DFT results

CaTa2O3(PO4)2 (C2/c) / DFT (r2SCAN) / electron band mass 1.90 m_e
K₂Co₃V₂O₁₀H₂ (C2/m, monoclinic) / r2SCAN+U / electron band mass 17.00 m_e
WMoSe4 (Cmm2) / r2SCAN+rVV10 / electron band mass 0.75 m_e
hexagonal Bi2Ge2Te5 (P-3m1) / r2SCAN+rVV10 / electron band mass 0.19 m_e
C₁₂H₁₄O₃ (P1̄, triclinic) / r2SCAN+rVV10 / electron band mass 6.80 m_e
RhRb₄GeCl₁₂ (P4/mmm, tetragonal) / r2SCAN+rVV10 / electron band mass 10.00 m_e
UTl₂Li₂Se₄ (C2/m, monoclinic) / r2SCAN+rVV10 / electron band mass 3.40 m_e
YSc2In3Se6 (C2/m) / r2SCAN+rVV10 / electron band mass 0.99 m_e
C₃H₄Cl₂N₄O₄ (Cc, monoclinic) / r2SCAN+rVV10 / electron band mass 11.00 m_e
Y2(SO4)3 (R-3c) / DFT (r2SCAN) / electron band mass 6.00 m_e
V₂Ca₃O₈ (R3̄m, rhombohedral) / DFT (r2SCAN) / electron band mass 2.70 m_e
Sr2BiInS5 (Cmc21) / r2SCAN+rVV10 / electron band mass 0.33 m_e
CrBeDy₃S₇ (P6₃, hexagonal) / DFT (r2SCAN) / electron band mass 3.10 m_e
La₂SiO₅ (C2/c, monoclinic) / DFT (r2SCAN) / electron band mass 1.30 m_e
Tl₃Sb₂AsTe₆ (C2/m, monoclinic) / r2SCAN+rVV10 / electron band mass 0.13 m_e
BeLuTlS₃ (Cmcm, orthorhombic) / DFT (r2SCAN) / electron band mass 1.50 m_e